Within HSE06 on r²SCAN geometries, an O atom (bonded to 3 Ga; 3.58 Å from the defect) at interstitial H (charge -1; as a hydroxyl; nearest metals Ga at 2.5 Å, Ga at 2.6 Å, Ga at 2.9 Å, Ga at 3.2 Å and Ga at 3.2 Å) in Ga2O3 in the amorphous state (remark: such values missed their lab check; a learned potential made the glass; it may ionize in a larger cell; metals trap two of the electrons) is found to have an oxygen-17 quadrupolar coupling C_Q of 4.17 MHz. Within BEEF-vdW on rev-vdW-DF2 geometries, an ordered monolayer of the carboxylic acid C13H26O2 (R-COOH → RCOO* + ½ H2, R = dodecyl) on bare WC(0001), ending in W (4.55 molecules per nm², 1 per cell) (remark: not checked against measurements) is found to have a WF of the uncoated surface of 5.09 eV.